Simulation summary

DFT-PBEsol run on Ga2Te3 (I41md), Sb substituting for Te (2-fold site), 1 in 18 (remark: doubtful: the moment doesn't fit the electron count, so bands are partly filled on this k-mesh) finished: net μ_spin per cell = 0.716 μB, maximum site-projected spin moment = 0.238 μB
DFT-r2SCAN run on CdTiO3 (#26), neutral Ti-site vacancy (VTi), 40-atom cell finished: net μ_spin per cell = 4 μB, maximum site-projected spin moment = 0.837 μB
optPBE-vdW run on MgZn7S4Se4 (P1), Cu substituting for Zn (site 2 of 7), 1 in 14 (remark: doubtful) finished: net μ_spin per cell = 0.226 μB, maximum site-projected spin moment = 0.070 μB
MS-PBEl run on ordered In0.5Al0.5S (#62), neutral Al-site vacancy (VAl), 32-atom cell finished: net μ_spin per cell = 1.002 μB, maximum site-projected spin moment = 0.111 μB
r²SCAN+rVV10 run on AgMnInTe3 (#1), neutral Te interstitial (Te_i), 36-atom cell finished: net μ_spin per cell = 0.000 μB, maximum site-projected spin moment = 4.484 μB
DFT (LDA) run on Rb2CuTaS4 (#70), neutral Rb-site vacancy (VRb), 32-atom cell (remark: doubtful) finished: net μ_spin per cell = 0.002 μB, maximum site-projected spin moment = 0.004 μB
DFT (LDA) run on HfSn2S6 (P-3m1), As substituting for S (site 1 of 3), 1 in 24 (remark: doubtful: the moment doesn't fit the electron count, so bands are partly filled on this k-mesh) finished: net μ_spin per cell = 0.778 μB, maximum site-projected spin moment = 0.150 μB
DFT-PBEsol run on ordered Na0.75Li0.25I (#65), Pb on the Na site (PbNa) (site 2 of 2), 1 in 12 finished: net μ_spin per cell = 1 μB
DFT-r2SCAN run on Ba2SrTeO6 (R-3), Rb substituting for Sr, 1 in 4 finished: net μ_spin per cell = 1 μB, maximum site-projected spin moment = 0.085 μB
DFT-r2SCAN run on RbK2LaI6 (#146), neutral K-site vacancy (VK) (site 2 of 2), 30-atom cell finished: net μ_spin per cell = 1 μB, maximum site-projected spin moment = 0.120 μB
DFT-HSE06 run on Hf3Zr2VN6 (#99), neutral vanadium-site vacancy (v_V), 48-atom cell (remark: not the ground state) finished: net μ_spin per cell = 5.611 μB, maximum site-projected spin moment = 2.018 μB
DFT-PBEsol run on C14 TaCo2, Zr on the Co site (ZrCo) (site 1 of 2), 1 in 24 (remark: doubtful: two programs disagree under PBEsol) finished: net μ_spin per cell = 4.767 μB
DFT-PBEsol run on Li2TiF6 (#162), neutral F-site vacancy (VF), 27-atom cell finished: net μ_spin per cell = 1 μB, maximum site-projected spin moment = 0.393 μB
PBEsol+U run on Ba6Ni5O15 (#155), Ge on the Ni site (GeNi) (site 3 of 3), 1 in 5 finished: net μ_spin per cell = 2 μB, maximum site-projected spin moment = 1.719 μB
r²SCAN+rVV10 run on In4Ga2PAs5 (#1), Ti on the In site (TiIn) (site 1 of 4), 1 in 12 finished: net μ_spin per cell = 1 μB, maximum site-projected spin moment = 0.837 μB
r²SCAN+D3(BJ)-ATM run on KTaN2 (#122), neutral K-site vacancy (VK), 32-atom cell (remark: doubtful: the moment doesn't fit the electron count, so bands are partly filled on this k-mesh) finished: net μ_spin per cell = 0.852 μB, maximum site-projected spin moment = 0.059 μB
DFT-r2SCAN run on M-YTaO4 (C2/c), Mn substituting for Ta, 1 in 4 finished: net μ_spin per cell = 2 μB, maximum site-projected spin moment = 1.790 μB
DFT-r2SCAN run on Ac3O4I (#123), neutral I-site vacancy (VI), 32-atom cell (remark: doubtful) finished: net μ_spin per cell = 0.111 μB, maximum site-projected spin moment = 0.003 μB
DFT (LDA) run on VAl2Cl8 (#15), neutral Al-site vacancy (v_Al), 44-atom cell finished: net μ_spin per cell = 9 μB, maximum site-projected spin moment = 2.632 μB
DFT-r2SCAN run on ordered K0.5Na0.5TaO3 (#38), Ti on the Ta site (TiTa), 1 in 6 finished: net μ_spin per cell = 0.990 μB, maximum site-projected spin moment = 0.114 μB
DFT-PBEsol run on YVO4 (I41/amd), Ga substituting for V, 1 in 8 finished: net μ_spin per cell = 2 μB, maximum site-projected spin moment = 0.321 μB
r²SCAN+D3(BJ) run on ordered Mg0.375Zn0.625S0.625Se0.375 (#156), neutral F interstitial (F_i), 48-atom cell (remark: doubtful: the moment doesn't fit the electron count, so bands are partly filled on this k-mesh) finished: net μ_spin per cell = 0.676 μB, maximum site-projected spin moment = 0.140 μB
DFT-r2SCAN run on La2PbTiO6 (#146), P on the O site (PO) (site 1 of 2), 1 in 24 finished: net μ_spin per cell = 0.999 μB, maximum site-projected spin moment = 0.228 μB
DFT-PBEsol run on InGaWO6 (#113), neutral W-site vacancy (VW), 36-atom cell finished: net μ_spin per cell = 6 μB, maximum site-projected spin moment = 0.875 μB